DFT results

Q: What does r2SCAN give for N replacing O near the interface of an amorphous HfO2 layer on amorphous InGa3Zn2O8 (within non-crystalline InGa3Zn2O8, 2.3 Å from interface no. 1) (remark: one site in one model; a metastable level in HSE06; the glass itself may hold the carrier; includes a wider rearrangement of the stack; its depth differs with its charge; the same calculation in HSE06 missed its lab check)?
A: The ε(+4/+3) − E_VBM, a-InGa3Zn2O8 is 1.49 eV.

Task: estimate the HSE06 result for interstitial O near the interface of amorphous Al2O3 on amorphous InGa3Zn2O8 (0.2 Å into the amorphous InGa3Zn2O8 from interface 1, bonded to 1 O at charge +2, bonded to 2 Ga + 2 Zn at charge -2) (remark: one site in one model; includes a wider rearrangement of the stack; this method missed its lab check).
Answer: ε(+2/+1) − E_VBM, a-InGa3Zn2O8 1.16 eV, (+2/+1) charge transition level below the CBM of amorphous InGa3Zn2O8 1.70 eV, ε(+2/+1) − E_VBM, a-Al2O3 0.90 eV and (+2/+1) charge transition level below the CBM of amorphous Al2O3 4.54 eV